According to PET-OMat-S+D3(BJ) (machine-learned potential), a neutral As interstitial in CaMg2PAs (P3m1) (30-atom cell, from the pure elements) has an energy of formation of 2.87 eV.
According to HSE06+D3(BJ), the point defect Ga_Cd (site 1 of 2) in Cd2 Mg1 O6 Sn3 (P1) (1/4 substitution) (remark: doubtful: it includes the strain energy of another functional's geometry) has a substitution energy of 0.55 eV.
At the GGA-PBEsol level, Pd4BiP (Cm) shows a DOS near E_F (about ±0.4 eV) of 0.364 states/eV per atom.
According to DFT-LDA, the (0 0 1) face of ordered PbSe0.8Te0.2 (Immm) (film thickness 10.9 Å) has a theoretical band gap of 0.00 eV.